Calculated properties

Compound, Space group, Method, Result
tetragonal ScTaFe2, "P4/mmm, No. 123", r2SCAN, size of the spin moment per iron atom with spin-orbit interaction included 1.00 μ_B
FrSb(AsO4)2, P-3, r2SCAN, number of electrons in occupied 4p states per As atom 1.2; VBM-referenced center of mass of the occupied As 4p partial DOS -4.54 eV; number of electrons in occupied 2p states per O atom 5.0; VBM-referenced center of mass of the occupied O 2p partial DOS -2.28 eV
ScMg2Zr4, Cmmm, r2SCAN, formation energy 0.07 eV/atom
La3AsO3, C2/m, r2SCAN, b-axis hole effective mass 0.18 mₑ; mh* (∥ c) 8.1 mₑ; mh* normal to the bc plane 14 mₑ